Compound & Space group & Case & Theory & Remark & Result \\
\hline
Zr2CN & R-3m & - & GGA-PBE & - & ab-plane ρ × λ 10.44 10⁻¹⁶ Ω m²; out-of-plane (c-axis) ρλ product 10.85 10⁻¹⁶ Ω m² \\
Ti2Pd & I4/mmm, no. 139 & fixed Hf2Pd cell & GGA-PBE & - & ab-plane ρ × λ 12.35 10⁻¹⁶ Ω m²; out-of-plane (c-axis) ρλ product 13.26 10⁻¹⁶ Ω m² \\
AlB2-type MgB2 & P6/mmm, no. 191 & - & GGA-PBE & - & ab-plane ρ × λ 8.469 10⁻¹⁶ Ω m²; out-of-plane (c-axis) ρλ product 10.87 10⁻¹⁶ Ω m² \\
MnFe & P4/mmm, no. 123 & - & GGA-PBEsol & doubtful & ab-plane ρ × λ 4.185 10⁻¹⁶ Ω m²; out-of-plane (c-axis) ρλ product 4.524 10⁻¹⁶ Ω m² \\
CuAl3 & P4/mmm, no. 123 & - & GGA-PBEsol & - & ab-plane ρ × λ 6.565 10⁻¹⁶ Ω m²; out-of-plane (c-axis) ρλ product 8.546 10⁻¹⁶ Ω m² \\
TiH2 & I4/mmm & on the lattice of ZrH2 & GGA-PBEsol & - & ab-plane ρ × λ 21.75 10⁻¹⁶ Ω m²; out-of-plane (c-axis) ρλ product 18.88 10⁻¹⁶ Ω m² \\
L10 NiPt & - & - & GGA-PBEsol & - & ab-plane ρ × λ 4.630 10⁻¹⁶ Ω m²; out-of-plane (c-axis) ρλ product 3.357 10⁻¹⁶ Ω m² \\
alpha-Zr & P63/mmc, no. 194 & under 4 GPa pressure & GGA-PBEsol & - & ab-plane ρ × λ 13.58 10⁻¹⁶ Ω m²; out-of-plane (c-axis) ρλ product 8.728 10⁻¹⁶ Ω m² \\
B2 NiAl & Pm-3m & - & GGA-PBE & - & ab-plane ρ × λ 7.425 10⁻¹⁶ Ω m²; out-of-plane (c-axis) ρλ product 7.405 10⁻¹⁶ Ω m² \\
TaMo2 & I4/mmm, no. 139 & - & GGA-PBEsol & - & ab-plane ρ × λ 8.312 10⁻¹⁶ Ω m²; out-of-plane (c-axis) ρλ product 9.412 10⁻¹⁶ Ω m² \\
RuRhNi & P3m1, no. 156 & fixed RuCoNi cell & GGA-PBE & - & ab-plane ρ × λ 4.094 10⁻¹⁶ Ω m²; out-of-plane (c-axis) ρλ product 5.340 10⁻¹⁶ Ω m² \\
L10 AuCu & P4/mmm, no. 123 & under 6 GPa pressure & GGA-PBEsol & - & ab-plane ρ × λ 7.486 10⁻¹⁶ Ω m²; out-of-plane (c-axis) ρλ product 8.305 10⁻¹⁶ Ω m² \\
hcp Na & - & - & GGA-PBEsol & - & ab-plane ρ × λ 13.93 10⁻¹⁶ Ω m²; out-of-plane (c-axis) ρλ product 13.90 10⁻¹⁶ Ω m²; energy relative to bcc -1.71 meV atom⁻¹ \\
beta-Sn & - & - & optB88-vdW & - & ab-plane ρ × λ 7.906 10⁻¹⁶ Ω m²; out-of-plane (c-axis) ρλ product 9.707 10⁻¹⁶ Ω m² \\
IrCu & P-6m2, no. 187 & fixed NiCu cell & GGA-PBE & - & ab-plane ρ × λ 5.311 10⁻¹⁶ Ω m²; out-of-plane (c-axis) ρλ product 7.537 10⁻¹⁶ Ω m² \\
hcp Tc & P63/mmc, no. 194 & - & AM05 & - & ab-plane ρ × λ 5.449 10⁻¹⁶ Ω m²; out-of-plane (c-axis) ρλ product 3.798 10⁻¹⁶ Ω m² \\